Computed values

PBEsol run on TiCdN2 (R-3m), biaxially strained by +0.8% in the (0001) plane finished: strain normal to the (0001) plane = -0.592 %
PBEsol run on PrRu3B2 (P6/mmm), -2% biaxial strain in the (0001) plane finished: strain normal to the (0001) plane = 1.615 %
PBEsol run on MoNbN2 (P-6m2), biaxially strained by -2% in the (0001) plane finished: strain normal to the (0001) plane = 1.463 %
PBEsol run on Zn3MgO4 (P3m1), biaxially strained by +1% in the (0001) plane finished: strain normal to the (0001) plane = -1.079 %
PBE+D3(BJ) run on In5Ag4Au3 (P3m1), biaxially strained by +1% in the (0001) plane finished: strain normal to the (0001) plane = -1.286 %
PBEsol run on Al6GaAs5Sb2 (R3m), biaxially strained by +0.8% in the (0001) plane finished: strain normal to the (0001) plane = -0.423 %
rev-vdW-DF2 run on Sc2GeSb2Se7 (P-3m1), biaxially strained by -1.5% in the (0001) plane finished: strain normal to the (0001) plane = 1.143 %
PBE run on Zn2CdO3 (P3m1), biaxially strained by +1% in the (0001) plane finished: strain normal to the (0001) plane = -0.914 %
PBE run on Cr3FeO6 (R3), -2% biaxial strain in the (0001) plane finished: strain normal to the (0001) plane = 2.120 %
r²SCAN run on Al2Ni (P-3m1), biaxially strained by +1% in the (0001) plane finished: strain normal to the (0001) plane = -0.335 %
PBEsol run on Ti2Sn (P63/mmc), +1% biaxial strain in the (0001) plane finished: strain normal to the (0001) plane = -0.337 %
PBEsol run on NbP (P-6m2), biaxially strained by +1% in the (0001) plane finished: strain normal to the (0001) plane = -0.751 %
PBE run on NbTaLi2O6 (R3), biaxially strained by +3% in the (0001) plane finished: strain normal to the (0001) plane = -0.601 %
PBE run on rhombohedral perovskite CsGeBr3, biaxially strained by +2% in the (0001) plane finished: strain normal to the (0001) plane = -2.171 %
PBEsol run on Mg3Hg2S4Se (R3m), biaxially strained by +2% in the (0001) plane finished: strain normal to the (0001) plane = -2.082 %
PBEsol run on FeNi (R-3m), biaxially strained by +1% in the (0001) plane finished: strain normal to the (0001) plane = -0.505 %
PBE+D3(BJ) run on PbGeCS (P3m1), biaxially strained by -0.5% in the (0001) plane finished: strain normal to the (0001) plane = 0.233 %
PBEsol run on InGaAl2O6 (R3), -3.6% biaxial strain in the (0001) plane finished: strain normal to the (0001) plane = 2.618 %
PBEsol run on SbInNi2O6 (R3), biaxially strained by +1% in the (0001) plane finished: strain normal to the (0001) plane = -1.142 %
PBEsol run on Al6P5As (P3m1), biaxially strained by +1% in the (0001) plane finished: strain normal to the (0001) plane = -0.547 %
PBEsol run on Pb2SeTe (R-3m), biaxially strained by +1% in the (0001) plane finished: strain normal to the (0001) plane = -1.121 %
PBEsol run on Al8C4S3O (R3m), biaxially strained by +0.5% in the (0001) plane finished: strain normal to the (0001) plane = -0.236 %
PBE+D3(BJ) run on Mo3WS6Se2 (P3m1), biaxially strained by +3% in the (0001) plane finished: strain normal to the (0001) plane = -1.094 %
PBE+D3(BJ) run on MoW3S8 (P-6m2), biaxially strained by +1.5% in the (0001) plane finished: strain normal to the (0001) plane = -0.487 %
PBE+D3(BJ) run on Hf2ZrSe6 (P-3m1), +1.2% biaxial strain in the (0001) plane finished: strain normal to the (0001) plane = -0.467 %
r²SCAN run on Ga4As3Sb (R3m), biaxially strained by -1.6% in the (0001) plane finished: strain normal to the (0001) plane = 0.675 %
PBEsol run on theta-TaN (P-6m2), -3% biaxial strain in the (0001) plane finished: strain normal to the (0001) plane = 1.236 %
r²SCAN run on AlB2-type LuB2 (P6/mmm), biaxially strained by -1.5% in the (0001) plane finished: strain normal to the (0001) plane = 0.621 %
PBEsol run on MoW4N5 (P-6m2), biaxially strained by -1% in the (0001) plane finished: strain normal to the (0001) plane = 0.690 %
PBE+D3(BJ) run on Hf2S3Se (P3m1), biaxially strained by +1.5% in the (0001) plane finished: strain normal to the (0001) plane = -0.626 %
PBE run on AlGaNP (P3m1), biaxially strained by +0.8% in the (0001) plane finished: strain normal to the (0001) plane = -0.353 %
PBE+D3(BJ) run on MoNbSe3Te (P3m1), biaxially strained by +1.6% in the (0001) plane finished: strain normal to the (0001) plane = -0.692 %